Relaxed structures from a DFT study of interstitial Co in InAl3P4 (P-43m)

They can include metastable forms and reference structures, such as a clean host or a free molecule. Learned potentials proposed many of the starting structures, and made any amorphous part.

A periodic cell (Al18CoIn6P24, charge +2, atomic moments summing to 2.6 μB), relaxed in r2SCAN with forces of up to 0.17 eV/Å left:
49
Lattice="-5.5794 -5.5794 5.5794 -5.5794 5.5794 5.5794 -5.5794 0 -11.1589" pbc="T T T"
In -5.59 0.019 -11.114
P -7.045 -1.435 -9.663
Al -8.357 0.012 -8.317
P -9.713 -1.428 -6.997
P -7.042 1.477 -6.969
P -9.72 4.135 -6.979
Al -8.412 -2.774 -5.533
In -11.176 -0.005 -5.537
In -5.6 0.005 -5.543
Al -8.403 2.79 -5.531
P -9.723 -4.103 -4.066
P -7.037 -1.466 -4.092
P -12.632 -1.429 -4.07
P -9.74 1.461 -4.083
Al -11.212 -2.794 -2.767
Al -8.385 0.004 -2.828
Al -2.774 0.009 -2.751
Al -11.188 2.796 -2.753
Al -5.635 -2.788 -2.719
Al -13.981 0.003 -2.739
P -4.099 -1.488 -1.453
P -7.05 -4.149 -1.406
P -9.691 -1.426 -1.378
P -7.067 1.408 -1.385
P -12.664 1.486 -1.418
P -9.737 4.126 -1.417
In -11.34 -0.04 0.018
In -5.431 -0.006 0.034
Al -8.38 2.879 0.045
Al -8.385 -2.863 0.053
Co -8.405 0.026 0.078
P -9.73 -4.143 1.517
P -7.071 -1.422 1.483
P -9.708 1.43 1.469
P -4.108 1.476 1.518
P -7.025 4.134 1.504
P -12.663 -1.483 1.552
Al -11.139 -2.775 2.835
Al -5.536 -2.801 2.847
Al -13.993 0.01 2.845
Al -5.582 2.798 2.843
Al -8.372 -0.001 2.926
P -7.04 -4.095 4.153
P -9.724 -1.462 4.192
P -7.034 1.474 4.178
Al -8.358 -2.78 5.632
In -11.159 0.01 5.637
Al -8.364 2.793 5.636
P -9.705 1.461 7.068

A periodic cell (Al18CoIn6P24, charge +2, net moment 3 μB), relaxed in HSE06:
49
Lattice="-5.5794 -5.5794 5.5794 -5.5794 5.5794 5.5794 -5.5794 0 -11.1589" pbc="T T T"
P -7.046 -1.455 -9.688
P -7.072 1.442 -7.027
Al -8.378 -2.786 -5.674
In -5.516 0.065 -5.649
Al -8.395 2.79 -5.587
P -9.728 -4.148 -4.14
P -7.012 -1.436 -4.148
P -9.723 1.463 -4.141
Al -11.264 -2.786 -2.796
Co -8.366 -2.79 -2.791
Al -2.777 -0.003 -2.778
Al -8.371 0.095 -2.79
Al -11.165 2.788 -2.806
Al -5.579 2.788 -2.775
P -12.612 1.441 -1.484
P -7.015 -4.148 -1.437
P -9.729 -1.44 -1.433
P -4.103 -1.443 -1.436
P -7.021 1.463 -1.438
P -9.712 4.086 -1.442
In -5.572 -0.003 0.003
Al -8.347 2.79 0.009
Al -8.364 -2.787 0.096
In -11.221 0.065 0.064
P -12.608 -1.49 1.44
P -9.671 1.442 1.449
P -4.134 1.457 1.448
P -9.711 -4.139 1.485
P -7.021 -1.44 1.47
P -7.039 4.125 1.466
Al -5.582 -2.791 2.789
Al -13.95 -0.095 2.79
Al -8.349 0.003 2.806
Al -2.813 0.004 2.773
Al -11.059 2.794 2.795
Al -5.582 2.776 2.789
P -7.04 -4.108 4.121
P -9.694 -1.459 4.107
P -4.141 -1.442 4.107
P -7.03 1.457 4.131
In -5.655 5.506 5.506
Al -8.383 -2.798 5.58
In -11.082 -0.073 5.649
In -5.589 -0.003 5.572
Al -8.358 2.782 5.58
P -7.058 -1.442 7.013
P -9.702 1.472 7.039
Al -8.385 -0.003 8.356
P -9.701 -1.457 9.691

A periodic cell (Al18CoIn6P24, charge +1, net moment 2 μB), relaxed in HSE06:
49
Lattice="-5.5794 -5.5794 5.5794 -5.5794 5.5794 5.5794 -5.5794 0 -11.1589" pbc="T T T"
P -7.073 1.439 -7.038
In -5.535 0.018 -5.657
Al -8.396 -2.807 -5.614
Al -8.395 2.781 -5.585
P -9.788 -4.173 -4.182
P -7.02 -1.411 -4.16
P -9.739 1.45 -4.148
Al -11.234 -2.817 -2.822
Co -8.354 -2.823 -2.817
Al -2.801 -0.008 -2.796
Al -8.375 0.059 -2.812
Al -11.174 2.783 -2.806
Al -5.6 2.779 -2.793
P -9.728 -1.458 -1.461
P -4.132 -1.462 -1.468
P -12.629 1.448 -1.474
P -9.695 4.1 -1.482
P -7.002 -4.167 -1.399
P -7.036 1.448 -1.448
Al -8.364 -2.816 0.05
In -11.211 0.013 0.018
In -5.582 -0.018 -0.009
Al -8.376 2.778 -0.008
P -12.632 -1.473 1.448
P -9.712 1.439 1.439
P -4.14 1.448 1.441
P -9.73 -4.143 1.46
P -7.043 -1.453 1.453
P -1.485 -1.475 1.46
P -7.058 4.106 1.455
Al -5.593 -2.797 2.778
Al -13.962 -0.015 2.767
Al -8.375 -0.002 2.783
Al -2.82 -0.008 2.774
Al -11.139 2.774 2.787
Al -5.599 2.764 2.777
P -7.047 -4.127 4.107
P -9.696 -1.485 4.094
P -4.138 -1.467 4.111
P -7.054 1.448 4.12
P -4.125 4.096 4.092
In -5.651 5.486 5.5
Al -8.379 -2.81 5.571
In -11.103 -0.09 5.617
In -5.599 -0.017 5.556
Al -8.387 2.779 5.567
P -7.061 -1.454 7.014
P -9.716 1.453 7.028
Al -8.386 -0.005 8.355

A periodic cell (Al18CoIn6P24, net moment 1 μB), relaxed in HSE06 with forces of up to 0.11 eV/Å left:
49
Lattice="-5.5794 -5.5794 5.5794 -5.5794 5.5794 5.5794 -5.5794 0 -11.1589" pbc="T T T"
P -9.675 -1.491 -7.049
P -7.029 1.428 -7.049
In -5.479 -0.003 -5.677
Al -8.322 -2.811 -5.58
In -11.129 -0.033 -5.607
Al -8.354 2.755 -5.59
P -6.98 -1.377 -4.197
P -9.758 -4.172 -4.144
P -9.701 1.436 -4.142
Co -8.097 -3.054 -3.062
Al -11.185 -2.819 -2.831
Al -13.926 -0.008 -2.808
Al -8.335 -0.001 -2.828
Al -2.777 -0.027 -2.814
Al -11.151 2.77 -2.814
Al -5.574 2.758 -2.807
P -9.647 -1.531 -1.514
P -4.113 -1.494 -1.492
P -12.589 1.431 -1.466
P -7.018 1.432 -1.461
P -9.648 4.083 -1.513
P -7.014 -4.19 -1.389
Al -8.327 -2.818 0.022
In -11.116 -0.037 -0.038
In -5.552 -0.035 -0.033
Al -8.349 2.769 -0.014
P -9.691 -4.145 1.447
P -12.575 -1.49 1.412
P -7.006 -1.458 1.449
P -9.691 1.433 1.436
P -4.105 1.424 1.428
P -7.013 4.1 1.44
Al -13.885 -0.023 2.736
Al -5.563 -2.811 2.776
Al -8.346 -0.008 2.771
Al -2.776 -0.027 2.772
Al -11.175 2.761 2.75
Al -5.559 2.755 2.764
P -7.02 -4.154 4.098
P -9.668 -1.495 4.087
P -7.011 1.433 4.111
P -4.087 4.086 4.087
In -5.57 5.515 5.516
Al -8.343 -2.822 5.56
In -11.084 -0.07 5.579
Al -8.356 2.766 5.556
P -7.031 -1.459 7.004
P -9.684 1.439 7.021
P -7.023 4.105 7.01

A periodic cell (Al18CoIn6P24, charge -1), relaxed in HSE06 with forces of up to 0.24 eV/Å left:
49
Lattice="-5.5794 -5.5794 5.5794 -5.5794 5.5794 5.5794 -5.5794 0 -11.1589" pbc="T T T"
Al -8.348 -0.026 -8.375
P -7.01 1.436 -7.054
P -9.669 4.083 -7.067
P -9.655 -1.503 -7.037
In -11.115 -0.038 -5.603
In -5.523 -0.035 -5.642
Al -8.339 2.757 -5.59
Al -8.317 -2.841 -5.541
P -9.748 -4.167 -4.17
P -6.993 -1.408 -4.167
P -9.693 1.44 -4.141
Co -8.107 -3.038 -3.06
Al -11.133 -2.825 -2.835
Al -13.92 -0.011 -2.807
Al -8.328 -0.021 -2.831
Al -2.791 -0.026 -2.812
Al -11.137 2.777 -2.804
Al -5.57 2.758 -2.817
P -9.638 -1.518 -1.516
P -4.126 -1.504 -1.501
P -12.584 1.432 -1.474
P -7.018 1.44 -1.464
P -9.642 4.119 -1.518
P -7.007 -4.159 -1.409
Al -8.328 -2.82 -0.009
In -11.117 -0.043 -0.042
In -5.559 -0.038 -0.04
Al -8.36 2.776 -0.022
P -9.691 -4.145 1.432
P -12.583 -1.479 1.424
P -7.006 -1.467 1.448
P -9.685 1.43 1.429
P -4.108 1.419 1.431
P -7.017 4.099 1.442
Al -13.892 0.039 2.726
Al -11.203 2.738 2.738
Al -5.555 -2.81 2.784
Al -8.349 -0.011 2.765
Al -5.563 2.756 2.767
P -7.024 -4.157 4.099
P -9.672 -1.494 4.092
P -7.011 1.426 4.117
In -5.563 5.521 5.535
Al -8.342 -2.82 5.564
In -11.124 -0.05 5.553
Al -8.368 2.767 5.555
P -7.017 -1.467 7.009
P -9.689 1.43 7.021
P -7.03 4.094 7.014

A periodic cell (Al18CoIn6P24, charge +3, net moment 4 μB), relaxed in HSE06:
49
Lattice="-5.5794 -5.5794 5.5794 -5.5794 5.5794 5.5794 -5.5794 0 -11.1589" pbc="T T T"
P -7.042 -1.451 -9.678
P -7.09 1.436 -7.021
Al -8.38 -2.791 -5.699
In -5.508 0.08 -5.659
Al -8.4 2.79 -5.58
P -9.708 -4.126 -4.117
P -7.027 -1.458 -4.128
P -9.733 1.455 -4.147
Al -11.287 -2.791 -2.791
Co -8.362 -2.779 -2.789
Al -2.769 -0.003 -2.771
Al -8.372 0.118 -2.79
Al -11.163 2.787 -2.809
Al -5.581 2.788 -2.771
P -7.037 -4.129 -1.456
P -15.269 -1.456 -1.465
P -9.715 -1.464 -1.454
P -12.609 1.437 -1.495
P -4.1 -1.445 -1.438
P -7.01 1.454 -1.434
P -9.721 4.083 -1.438
In -5.558 -0.004 0.009
Al -8.341 2.789 0.002
Al -8.364 -2.791 0.12
In -11.228 0.078 0.072
P -12.599 -1.493 1.437
P -9.653 1.437 1.442
P -9.716 -4.145 1.496
P -7.014 -1.44 1.467
P -4.135 1.466 1.458
P -7.051 4.128 1.461
Al -5.581 -2.792 2.788
Al -13.951 -0.121 2.788
Al -8.341 0.001 2.807
Al -2.821 0 2.77
Al -11.038 2.786 2.789
Al -5.584 2.788 2.788
P -7.04 -4.092 4.126
P -9.695 -1.455 4.097
P -4.148 -1.441 4.111
P -7.03 1.466 4.122
In -5.673 5.491 5.486
Al -8.393 -2.795 5.584
In -5.603 -0.003 5.565
Al -8.348 2.786 5.577
In -11.062 -0.09 5.668
P -7.063 -1.442 7.016
P -9.701 1.486 7.033
Al -8.393 -0.003 8.35

A periodic cell (Al18CoIn6P24, charge +4, net moment 3 μB), relaxed in HSE06:
49
Lattice="-5.5794 -5.5794 5.5794 -5.5794 5.5794 5.5794 -5.5794 0 -11.1589" pbc="T T T"
P -7.038 -1.45 -9.68
P -7.094 1.437 -7.034
Al -8.375 -2.802 -5.688
In -5.514 0.07 -5.66
Al -8.391 2.796 -5.584
P -9.702 -4.133 -4.119
P -7.027 -1.46 -4.126
P -9.725 1.475 -4.147
Al -11.29 -2.798 -2.811
Co -8.374 -2.765 -2.788
Al -2.779 -0.002 -2.767
Al -8.369 0.114 -2.792
Al -11.165 2.791 -2.809
Al -5.581 2.792 -2.776
P -7.044 -4.133 -1.457
P -9.715 -1.462 -1.453
P -15.26 -1.446 -1.47
P -12.602 1.439 -1.492
P -4.095 -1.442 -1.428
P -7.015 1.475 -1.432
P -9.721 4.086 -1.436
In -5.583 -0.019 0.003
Al -8.348 2.796 0.007
Al -8.364 -2.8 0.113
In -11.224 0.071 0.076
P -12.599 -1.489 1.433
P -9.723 -4.142 1.491
P -7.017 -1.448 1.469
P -9.648 1.441 1.458
P -4.122 1.479 1.46
P -7.059 4.136 1.47
Al -5.58 -2.796 2.791
Al -13.951 -0.123 2.788
Al -8.337 -0.022 2.815
Al -2.824 -0.021 2.764
Al -11.037 2.782 2.809
Al -5.58 2.797 2.79
P -7.045 -4.094 4.115
P -9.702 -1.455 4.098
P -4.142 -1.449 4.112
P -7.041 1.482 4.121
In -5.674 5.491 5.49
Al -8.389 -2.793 5.566
In -5.578 -0.019 5.57
Al -8.355 2.789 5.591
In -11.061 -0.088 5.661
P -7.067 -1.443 7.003
P -9.698 1.484 7.045
Al -8.381 -0.005 8.344

A periodic cell (Al18CoIn6P24, charge +2, net moment 3 μB), relaxed in DD-RSH-CAM:
49
Lattice="-5.5794 -5.5794 5.5794 -5.5794 5.5794 5.5794 -5.5794 0 -11.1589" pbc="T T T"
P -7.071 1.443 -7.03
Al -8.381 -2.782 -5.684
In -5.503 0.073 -5.659
Al -8.393 2.792 -5.592
P -9.75 -4.168 -4.162
P -6.992 -1.415 -4.167
P -9.72 1.471 -4.142
Al -11.274 -2.782 -2.8
Co -8.368 -2.79 -2.791
Al -2.781 -0.005 -2.785
Al -8.371 0.105 -2.789
Al -11.167 2.79 -2.809
Al -5.577 2.79 -2.772
P -12.614 1.449 -1.486
P -6.994 -4.169 -1.415
P -9.75 -1.419 -1.414
P -4.097 -1.44 -1.432
P -7.024 1.472 -1.437
P -9.708 4.079 -1.447
In -5.574 -0.002 0.003
Al -8.349 2.793 0.015
Al -8.361 -2.782 0.105
In -11.235 0.073 0.074
P -12.611 -1.497 1.445
P -4.132 1.456 1.446
P -9.709 -4.132 1.486
P -1.477 -1.463 1.471
P -7.021 -1.436 1.478
P -9.671 1.443 1.452
P -7.035 4.12 1.472
Al -5.583 -2.794 2.789
Al -13.95 -0.103 2.789
Al -8.352 0.005 2.81
Al -2.811 0.006 2.769
Al -11.049 2.797 2.799
Al -5.582 2.767 2.789
P -7.046 -4.112 4.11
P -9.685 -1.467 4.108
P -4.14 -1.44 4.098
P -7.032 1.457 4.133
P -4.125 4.117 4.106
In -5.67 5.495 5.497
Al -8.377 -2.805 5.578
In -5.585 -0.002 5.57
Al -8.364 2.775 5.582
In -11.068 -0.084 5.658
P -7.063 -1.437 7.008
P -9.696 1.468 7.05
Al -8.381 -0.005 8.363

A periodic cell (Al18CoIn6P24, charge +1, net moment 2 μB), relaxed in DD-RSH-CAM:
49
Lattice="-5.5794 -5.5794 5.5794 -5.5794 5.5794 5.5794 -5.5794 0 -11.1589" pbc="T T T"
P -7.075 1.444 -7.044
In -5.531 0.027 -5.662
Al -8.397 -2.805 -5.617
Al -8.396 2.781 -5.587
P -9.796 -4.185 -4.193
P -7.011 -1.402 -4.169
P -9.737 1.453 -4.147
Al -11.233 -2.814 -2.822
Co -8.354 -2.824 -2.817
Al -2.801 -0.009 -2.797
Al -8.376 0.061 -2.812
Al -11.175 2.783 -2.807
Al -5.599 2.78 -2.792
P -4.128 -1.464 -1.469
P -9.735 -1.448 -1.452
P -12.632 1.452 -1.477
P -7.037 1.451 -1.45
P -9.694 4.096 -1.483
P -6.993 -4.178 -1.392
In -11.215 0.02 0.023
In -5.582 -0.017 -0.009
Al -8.375 2.778 -0.007
Al -8.364 -2.813 0.05
P -12.635 -1.476 1.45
P -9.708 1.442 1.443
P -4.138 1.449 1.442
P -9.726 -4.139 1.463
P -7.044 -1.454 1.456
P -1.49 -1.478 1.463
P -7.061 4.102 1.46
Al -5.593 -2.798 2.778
Al -13.964 -0.02 2.768
Al -8.375 -0.003 2.784
Al -2.82 -0.008 2.774
Al -11.136 2.776 2.788
Al -5.599 2.762 2.777
P -7.052 -4.125 4.103
P -9.693 -1.487 4.093
P -4.137 -1.469 4.107
P -7.057 1.45 4.118
P -4.123 4.093 4.088
In -5.658 5.481 5.494
Al -8.379 -2.81 5.571
In -11.098 -0.095 5.625
In -5.599 -0.017 5.555
Al -8.388 2.777 5.568
P -7.063 -1.456 7.016
P -9.711 1.455 7.033
Al -8.385 -0.006 8.357

A periodic cell (Al18CoIn6P24, charge +3, net moment 2 μB), relaxed in DD-RSH-CAM:
49
Lattice="-5.5794 -5.5794 5.5794 -5.5794 5.5794 5.5794 -5.5794 0 -11.1589" pbc="T T T"
P -7.046 -1.456 -9.688
P -7.088 1.448 -7.044
Al -8.377 -2.796 -5.68
In -5.52 0.067 -5.665
Al -8.387 2.797 -5.589
P -9.749 -4.164 -4.164
P -6.99 -1.42 -4.163
P -9.72 1.486 -4.14
Al -11.271 -2.79 -2.807
Co -8.367 -2.79 -2.79
Al -2.779 -0.008 -2.777
Al -8.371 0.087 -2.791
Al -11.173 2.791 -2.802
P -12.608 1.441 -1.484
P -6.995 -4.165 -1.412
P -9.751 -1.424 -1.419
P -4.096 -1.44 -1.43
P -7.023 1.485 -1.441
P -9.712 4.09 -1.446
In -5.582 -0.016 -0.004
Al -8.351 2.797 0.012
Al -8.366 -2.796 0.103
In -11.217 0.068 0.079
P -12.607 -1.484 1.445
P -9.716 -4.14 1.484
P -7.018 -1.445 1.471
P -9.653 1.448 1.466
P -4.125 1.477 1.455
P -7.043 4.127 1.473
Al -11.153 -2.788 2.799
Al -5.582 -2.802 2.79
Al -13.951 -0.101 2.79
Al -8.342 -0.021 2.815
Al -2.82 -0.019 2.763
Al -11.053 2.788 2.805
Al -5.58 2.787 2.79
P -7.052 -4.105 4.11
P -9.694 -1.461 4.106
P -4.143 -1.446 4.106
P -7.04 1.478 4.125
In -5.663 5.503 5.5
Al -8.38 -2.798 5.566
In -5.577 -0.017 5.578
Al -8.365 2.783 5.592
In -11.072 -0.078 5.654
P -7.068 -1.439 7.006
P -9.692 1.475 7.052
Al -8.383 -0.01 8.356
P -9.695 -1.456 9.687

A periodic cell (Al18CoIn6P24, charge +4, net moment 3 μB), relaxed in DD-RSH-CAM with forces of up to 0.10 eV/Å left:
49
Lattice="-5.5794 -5.5794 5.5794 -5.5794 5.5794 5.5794 -5.5794 0 -11.1589" pbc="T T T"
P -7.045 -1.463 -9.682
P -7.082 1.441 -7.03
Al -8.372 -2.792 -5.676
In -5.515 0.057 -5.659
Al -8.387 2.789 -5.592
P -9.757 -4.163 -4.162
P -6.98 -1.426 -4.159
P -9.717 1.475 -4.12
Al -11.27 -2.794 -2.795
Co -8.368 -2.798 -2.791
Al -2.779 -0.002 -2.799
Al -8.369 0.061 -2.788
Al -11.165 2.794 -2.789
Al -5.574 2.783 -2.789
P -12.6 1.445 -1.473
P -7.035 1.483 -1.45
P -6.984 -4.164 -1.416
P -9.755 -1.432 -1.42
P -4.093 -1.436 -1.439
P -9.704 4.09 -1.447
In -5.571 -0.013 -0.018
Al -8.355 2.796 0.014
Al -8.363 -2.796 0.094
In -11.22 0.05 0.078
P -12.618 -1.493 1.448
P -9.715 -4.136 1.475
P -7.026 -1.441 1.479
P -9.66 1.447 1.453
P -4.132 1.472 1.461
P -7.042 4.122 1.467
Al -5.575 -2.79 2.783
Al -13.95 -0.1 2.792
Al -8.355 -0.01 2.807
Al -2.802 -0.004 2.764
Al -11.047 2.782 2.798
Al -5.574 2.804 2.789
P -7.055 -4.11 4.108
P -9.705 -1.459 4.1
P -4.139 -1.44 4.108
P -7.044 1.475 4.12
P -4.121 4.12 4.122
Al -8.383 -2.789 5.544
In -5.662 5.52 5.506
In -5.583 -0.013 5.571
Al -8.36 2.792 5.591
In -11.076 -0.064 5.654
P -7.091 -1.446 7.026
P -9.687 1.475 7.052
Al -8.386 0.01 8.378

A periodic cell (Al18CoIn6P24, net moment 1 μB), relaxed in DD-RSH-CAM:
49
Lattice="-5.5794 -5.5794 5.5794 -5.5794 5.5794 5.5794 -5.5794 0 -11.1589" pbc="T T T"
P -7.028 1.414 -7.071
Al -8.334 -2.818 -5.66
In -5.481 0.037 -5.668
Al -8.34 2.747 -5.609
P -9.721 -4.182 -4.206
P -6.973 -1.428 -4.206
P -9.683 1.433 -4.165
Co -8.359 -2.894 -2.846
Al -11.176 -2.826 -2.814
Al -8.333 0.028 -2.826
Al -2.761 -0.035 -2.803
Al -11.129 2.744 -2.823
Al -5.559 2.751 -2.816
P -4.103 -1.485 -1.482
P -9.72 -1.438 -1.465
P -12.587 1.418 -1.501
P -7 1.431 -1.469
P -9.666 4.072 -1.494
Al -8.342 -2.829 -0.015
In -11.165 0.036 0.03
In -5.547 -0.037 -0.022
Al -8.344 2.751 -0.024
P -9.664 -4.149 1.446
P -12.586 -1.502 1.426
P -7.017 -1.477 1.425
P -4.098 1.435 1.42
P -7.023 4.084 1.445
P -9.662 1.435 1.453
Al -2.779 -0.028 2.741
Al -5.561 -2.802 2.757
Al -13.897 -0.05 2.783
Al -8.328 -0.029 2.775
Al -11.133 2.76 2.769
Al -5.552 2.757 2.763
P -7.012 -4.142 4.088
P -9.66 -1.501 4.078
P -4.1 -1.48 4.081
P -7.005 1.432 4.101
P -4.078 4.079 4.079
P -12.525 1.365 4.175
In -5.55 -0.031 5.542
Al -8.343 2.769 5.549
In -5.601 5.484 5.488
Al -8.338 -2.814 5.552
In -11.048 -0.113 5.628
P -7.013 -1.476 6.995
P -9.665 1.448 7.02
P -7.017 4.084 7.018
Al -8.346 -0.029 8.328

A periodic cell (Al18CoIn6P24, charge -1), relaxed in DD-RSH-CAM:
49
Lattice="-5.5794 -5.5794 5.5794 -5.5794 5.5794 5.5794 -5.5794 0 -11.1589" pbc="T T T"
P -9.668 -1.479 -7.054
P -7.021 1.429 -7.079
P -9.662 4.085 -7.07
In -5.513 0.01 -5.66
Al -8.349 -2.84 -5.601
Al -8.347 2.734 -5.607
P -9.701 -4.205 -4.164
P -12.578 -1.471 -4.152
P -6.97 -1.438 -4.187
P -9.683 1.419 -4.152
Al -11.136 -2.836 -2.826
Co -8.291 -2.815 -2.8
Al -8.322 -0.009 -2.808
Al -2.772 -0.035 -2.822
Al -11.14 2.735 -2.823
P -9.7 -1.453 -1.457
P -4.082 -1.488 -1.484
P -12.607 1.429 -1.488
P -6.997 1.444 -1.478
P -9.679 4.073 -1.496
Al -8.329 -2.794 -0.03
In -5.562 -0.056 -0.048
In -11.171 0.003 0
Al -8.349 2.77 -0.032
P -9.668 -4.146 1.421
P -12.589 -1.508 1.42
P -6.999 -1.481 1.441
P -9.677 1.431 1.425
P -4.109 1.422 1.414
P -7.021 4.078 1.447
Al -8.348 -0.037 2.747
Al -11.131 -2.813 2.751
Al -5.54 -2.814 2.772
Al -13.894 -0.063 2.779
Al -2.772 -0.016 2.753
Al -5.546 2.749 2.769
Al -11.136 2.787 2.759
P -7.021 -4.14 4.086
P -9.655 -1.504 4.083
P -12.545 1.39 4.138
P -7.023 1.428 4.085
In -5.556 -0.009 5.538
In -5.588 5.528 5.509
Al -8.33 -2.82 5.569
In -11.102 -0.113 5.577
Al -8.341 2.756 5.557
P -9.686 1.429 7.002
P -7.014 4.086 7.014
Al -8.348 -0.013 8.335

A periodic cell (Al18CoIn6P24, charge -1), relaxed in DD-RSH-CAM with forces of up to 0.10 eV/Å left:
49
Lattice="-5.5794 -5.5794 5.5794 -5.5794 5.5794 5.5794 -5.5794 0 -11.1589" pbc="T T T"
P -7.027 1.432 -7.076
In -5.485 0.037 -5.694
Al -8.35 -2.809 -5.625
Al -8.349 2.75 -5.605
P -9.732 -4.211 -4.201
P -6.941 -1.426 -4.204
P -9.677 1.418 -4.15
P -12.6 4.089 -4.136
Al -11.163 -2.818 -2.829
Co -8.31 -2.825 -2.81
Al -8.322 -0.007 -2.807
Al -2.761 -0.032 -2.815
Al -11.132 2.749 -2.823
Al -5.556 2.755 -2.818
P -4.081 -1.484 -1.476
P -12.604 1.438 -1.491
P -7 1.438 -1.473
P -9.672 4.064 -1.494
P -9.715 -1.452 -1.436
Al -8.334 -2.812 0.008
In -11.19 0.032 0.015
In -5.553 -0.036 -0.038
Al -8.342 2.752 -0.027
P -9.67 -4.154 1.443
P -12.591 -1.506 1.421
P -6.998 -1.474 1.442
P -9.663 1.425 1.442
P -4.101 1.426 1.418
P -7.018 4.079 1.442
Al -5.549 -2.814 2.765
Al -13.925 -0.07 2.758
Al -8.333 -0.028 2.769
Al -2.777 -0.025 2.754
Al -5.55 2.749 2.759
Al -11.104 2.773 2.766
P -7.015 -4.144 4.083
P -9.65 -1.511 4.08
P -4.099 -1.476 4.091
P -12.55 1.376 4.142
P -7.01 1.433 4.096
In -5.554 -0.028 5.544
In -5.612 5.475 5.48
Al -8.333 -2.825 5.559
In -11.072 -0.11 5.592
Al -8.339 2.758 5.554
P -7.015 -1.468 7.001
P -9.68 1.433 7.007
Al -8.347 -0.022 8.333
P -9.659 -1.498 9.656
